DFT results

According to DFT (PBEsol), Ru at the Ir/TaN coincidence phase boundary, (111) plane of Ir against the Ta-terminated (0001) plane of WC-type TaN (one solute atom per 1.02 nm², matched at 16:13 surface cells, rotated by 13.9°, TaN strained by 2.7% and 2.7%) (remark: not checked against measurements; an idealized interface, with no sites tried inside the TaN) has a min E_seg vs. substitutional solute in bulk Ir (E_seg < 0: segregation favored) of 0.04 eV. According to r2SCAN meta-GGA, aluminum at the Σ5 (210)[001] symmetric tilt grain boundary in fcc iridium (substituting for Ir 2.8 Å from the boundary plane, one solute atom per 0.83 nm²) (remark: this method missed its lab check) has an E_seg relative to a substitutional site in bulk Ir (negative if bound) of -0.16 eV.